Simulation summary

With LDA on r2SCAN+rVV10 geometries, we obtain for an unsupported (111) nanosheet comprising 6 cationic layers of orthorhombic Pca21-ZrO₂ (polar axis c, with 1 × (OH⁻ added on the positive face and H⁺ added on the negative face), doped with 2 N for O and 1 O vacancy per 46 Å² cell, dopants in the outermost cation layer at the polarization's positive face) (remark: not checked against measurements; includes a lasting rearrangement of the host) a solution energy with NH₃ consumed and H₂O released of 2.100 eV per N.
With r2SCAN+rVV10, we obtain for free-standing wz-ZnO(101̄0) (bulk space group P6_3mc, thickness of 6 cation layers) (p(2×1), clean surfaces, 2 substitutional N at O sites with 1 O vacancy per 34 Å² cell, dopants in the second cation layer from the surface) (remark: not checked against measurements) a solution energy with NH₃ consumed and H₂O released of 2.803 eV per N and a doping-induced change in the vacuum level difference (dopant-side surface minus opposite surface) of -0.41 eV.
Calculations on an unsupported (001) nanosheet comprising 6 cationic layers of orthorhombic Pca21-HfO₂ (polar axis c, 1×2 cell, with 2 × (OH⁻ added on the positive face and H⁺ added on the negative face), doped with 2 N for O and 1 O vacancy per 52 Å² cell, dopants in the outermost cation layer at the polarization's positive face) with one-shot HSE06 on r2SCAN+rVV10 orbitals and geometries (remark: not checked against measurements; includes a lasting rearrangement of the host) yield a solution energy with NH₃ consumed and H₂O released of 2.015 eV per N.
Calculations on a free-standing (0001) film of 7 cation layers cut from α (corundum, R-3c) Al2O3 (indexed on a 4.8 × 4.8 × 13.0 Å cell, 2×2 cell, bare, doped with 2 N for O and 1 O vacancy per 78 Å² cell, dopants in the second cation layer) with one-shot HSE06 on r2SCAN+rVV10 orbitals and geometries (remark: not checked against measurements; includes a move of the O vacancy to the surface) yield a solution energy with NH₃ consumed and H₂O released of 3.510 eV per N.